GGA-PBE predicts that a (111) slab of cubic copper (Cu) (space group Fm-3m, #225) (10.3 Å thin film) has an average DOS within approximately ±0.2 eV of the Fermi level of 0.323 states/eV per atom.
LDA predicts that the (010) surface of Li2CuO2 (space group Immm) (5.4 Å film) has an average DOS within approximately ±0.2 eV of the Fermi level of 0.190 states/eV per atom, a spin polarization ratio near the Fermi energy of 3.45 % and a maximum local spin moment of 0.510 μ_B.
GGA-PBE predicts that the (11-20) surface of Ti2CN (space group R-3m) (9.1 Å film) has an average DOS within approximately ±0.2 eV of the Fermi level of 0.470 states/eV per atom.
GGA-PBE gives a (0001) film of Pt2Ga3 (about 10 Å thick, with In for the outermost Ga) an average DOS within approximately ±0.2 eV of the Fermi level of 0.443 states/eV per atom.
GGA-PBEsol predicts that a thin (110)-oriented layer of ordered Ta₀.₅Nb₀.₅Tc (slab thickness of about 9 Å) has an average DOS within approximately ±0.2 eV of the Fermi level of 0.827 states/eV per atom.
GGA-PBE predicts that the (11-20) surface of PbSi2Ge3 (space group P3m1) (4.1 Å film) has an average DOS within approximately ±0.2 eV of the Fermi level of 0.498 states/eV per atom.
GGA-PBE predicts that orthorhombic ordered NbAs₀.₅P₀.₅ (space group Imm2, #44) (remark: doubtful) has an average DOS within approximately ±0.2 eV of the Fermi level of 0.175 states/eV per atom and a mean Fermi speed of 3.100 10⁵ m/s.
GGA-PBE gives an atomically thin sheet of orthorhombic ordered W₀.₅Mo₀.₅Te₂ (space group Pmn2₁, #31) (2-layer-thick film) an average DOS within approximately ±0.2 eV of the Fermi level of 0.220 states/eV per atom.
LDA predicts that orthorhombic WTa(010) surface (space group Cmme, #67) (9.2 Å thin film) has an average DOS within approximately ±0.2 eV of the Fermi level of 0.804 states/eV per atom.
revPBE predicts that the (11-20) surface of Si2CGe (space group R3m) (7.0 Å film) has an average DOS within approximately ±0.2 eV of the Fermi level of 0.212 states/eV per atom.
LDA predicts that tetragonal NiCoFe(100) surface (space group I4mm, #107) (6.1 Å thin film) has an average DOS within approximately ±0.2 eV of the Fermi level of 1.088 states/eV per atom, a spin polarization ratio near the Fermi energy of -65.86 % and a maximum local spin moment of 2.960 μ_B.
r²SCAN gives orthorhombic VGeSn (space group Fdd2, #43) an average DOS within approximately ±0.2 eV of the Fermi level of 0.290 states/eV per atom, a spin polarization ratio near the Fermi energy of -6.17 % and a maximum local spin moment of 1.060 μ_B.
LDA gives an atomically thin sheet of hexagonal niobium diselenide (NbSe₂) (space group P6₃/mmc, #194) (4-layer-thick film) an average DOS within approximately ±0.2 eV of the Fermi level of 0.912 states/eV per atom.
LDA predicts that CsCl-type RhMg(110) surface (8.8 Å thin film) has an average DOS within approximately ±0.2 eV of the Fermi level of 0.950 states/eV per atom.
GGA-PBEsol gives a thin (0001)-oriented layer of nickel (Ni) (~12 Å thick, outermost Ni replaced by Cu) an average DOS within approximately ±0.2 eV of the Fermi level of 1.419 states/eV per atom, a spin polarization ratio near the Fermi energy of -71.98 % and a maximum local spin moment of 0.623 μ_B.
AM05 gives hexagonal ScBa₂CAs(11-20) surface (space group P-6m2, #187) (6.3 Å thin film) an average DOS within approximately ±0.2 eV of the Fermi level of 0.710 states/eV per atom.